First-principles data

Crystal  Space group  System  Method  Result
Mg3GaN3  P63/mmc  -  OFR2  hole effective mass m_h* harmonically averaged over directions 0.721 m₀
Sc3Y2Ga2N7  R3m  +2.4% biaxial strain in the (0001) plane, other dimensions held  PBEsol  hole effective mass m_h* harmonically averaged over directions 0.513 m₀; elastic strain energy 18.91 meV/atom; average of the two in-plane principal stresses (tension taken as positive) 10.61 GPa